First-principles data

wurtzite gallium nitride, gold interstitial (Au_{i}), charge 0, spin 1/2, about C1 symmetry, nucleus: N with 4 Ga at 1.90 to 1.96 Å, 1.9 Å from the atom with the most spin / r2SCAN on HSE06 geometries / ¹⁴N quadrupole coupling constant e²qQ/h: -1.19 MHz / N↑ − N↓ in the atom's Voronoi cell: 0.071 electrons
wurtzite aluminum nitride (space group P63mc), hafnium–lithium complex (Hf_{Al}–Li_{Al}), charge 0, spin 1/2, about C1 symmetry, nucleus: N with 4 Al at 1.88 to 1.90 Å, 2.91 Å from the atom with the most spin / DD-PBE0 on HSE06 geometries (remark: the sign means little, as η is near 1) / ¹⁴N quadrupole coupling constant e²qQ/h: 0.11 MHz